Simulation summary

Q: What does DFT-r2SCAN give for the Mo (bcc) grain boundary (Σ3, twist, (110) plane) with Y solute (solute concentration at the boundary of 1 atom/0.84 nm²) (remark: this method missed its lab check)?
A: The segregation energy at the most stable site, relative to a substitutional site in bulk Mo (negative = favorable segregation) is -0.10 eV.